DFT results

Formula & Symmetry & Functional & Result & lab value \\
\hline
Nd2Ge2O7 & Fd-3m & r²SCAN+rVV10 & crystallographic density Dx 6.95 g/cm3; energy relative to competing phases 54 meV atom⁻¹ & Nd2Ge2O7 (phase not stated): density = 6.16 g/cm³ \\
anatase O2Ti & - & r²SCAN+U & crystallographic density Dx 3.86 g/cm3; energy relative to competing phases -151 meV atom⁻¹ & density = 3.84 g/cm³ (anatase, specific gravity) \\
AlO9V3 & No. 15 & r2SCAN & crystallographic density Dx 2.84 g/cm3; energy relative to competing phases 7 meV atom⁻¹; cohesive energy (E_coh) 5.97 eV per atom & - \\
Au4KLa2 & No. 139 & PBEsol & crystallographic density Dx 9.96 g/cm3; energy relative to competing phases 78 meV atom⁻¹; D(EF) 0.46 per eV per atom & - \\
Bi3NbO8 & No. 2 & r2SCAN & crystallographic density Dx 8.12 g/cm3; energy relative to competing phases 17 meV atom⁻¹; cohesive energy (E_coh) 4.69 eV per atom & - \\
Bi9Pb8Te9 & No. 44 & r²SCAN+rVV10 & crystallographic density Dx 8.70 g/cm3; energy relative to competing phases 35 meV atom⁻¹; cohesive energy (E_coh) 2.99 eV per atom; D(EF) 0.17 per eV per atom & - \\
Al44LiSi14Th & No. 83 & r2SCAN & crystallographic density Dx 3.18 g/cm3; energy relative to competing phases 180 meV atom⁻¹; cohesive energy (E_coh) 3.71 eV per atom; D(EF) 0.37 per eV per atom & - \\
Nb5Os2W & No. 152 & r2SCAN & crystallographic density Dx 12.73 g/cm3; energy relative to competing phases -2 meV atom⁻¹; cohesive energy (E_coh) 7.31 eV per atom; D(EF) 0.46 per eV per atom & - \\
In2IrLi & No. 225 & r²SCAN+rVV10 & crystallographic density Dx 10.60 g/cm3; energy relative to competing phases -25 meV atom⁻¹; cohesive energy (E_coh) 4.02 eV per atom; D(EF) 0.35 per eV per atom & - \\
Ba2NaS4SiSr2 & No. 3 & r2SCAN & crystallographic density Dx 3.52 g/cm3; cohesive energy (E_coh) 4.44 eV per atom & - \\
AcNiRu & No. 74 & r2SCAN & crystallographic density Dx 11.33 g/cm3; energy relative to competing phases 109 meV atom⁻¹; cohesive energy (E_coh) 4.87 eV per atom; D(EF) 0.76 per eV per atom & - \\
ordered Mg0.5Zn0.5Se & No. 115 & r2SCAN & crystallographic density Dx 4.21 g/cm3; energy relative to competing phases 18 meV atom⁻¹; cohesive energy (E_coh) 3.20 eV per atom & - \\